Computed values

At the DFT (r2SCAN) level, a neutral phosphorus-site vacancy (V<sub>P</sub>) (next to 1 Ga and 3 In) in In<sub>2</sub>GaP<sub>3</sub> (space group No. 156) (24 atoms per supercell, pure elements as reference) (remark: doubtful) shows an energy of formation of 2.8 eV.
At the DFT (PBEsol) level, a neutral tin-site vacancy (V<sub>Sn</sub>) (site 3 of 4) in Sn<sub>4</sub>GeS<sub>3</sub>Te<sub>2</sub> (space group No. 8) (30 atoms per supercell, pure elements as reference) shows an energy of formation of 0.7 eV.
According to PET-OMat-S (machine-learned potential), a neutral hafnium-site vacancy (V<sub>Hf</sub>) (6-fold site) in η-Hf<sub>3</sub>N<sub>2</sub> (N-rich environment, 35 atoms per supercell) has an energy of formation of 0.8 eV.
According to DFT (PBEsol), a neutral S vacancy (site 4 of 4) in Zn5S4Se (space group Cm) (30-atom cell, from the pure elements) has an energy of formation of 3.7 eV.
At the DFT (PBE) level, a neutral germanium-site vacancy (V<sub>Ge</sub>) (site 4 of 9) in Ge<sub>3</sub>Si (space group No. 156) (Ge-rich environment, 36 atoms per supercell) (remark: doubtful) shows an energy of formation of 2.2 eV.
According to DFT-LDA, a neutral Si vacancy in stishovite (SiO2) (space group P42/mnm) (24-atom cell, O-rich) (remark: doubtful) has an energy of formation of 5.3 eV.
According to vdW-DF2, a neutral gallium-site vacancy (V<sub>Ga</sub>) (next to 6 La and 3 Mg) in MgLaGa (space group No. 157) (27 atoms per supercell, pure elements as reference) (remark: doubtful: it includes the strain energy of another functional's geometry) has an energy of formation of 1.9 eV.
At the DFT-LDA level, neutral niobium on the hafnium site (Nb<sub>Hf</sub>) in HfNbCN (space group No. 160) (28 atoms per supercell, pure elements as reference) shows an energy of formation of 1.2 eV.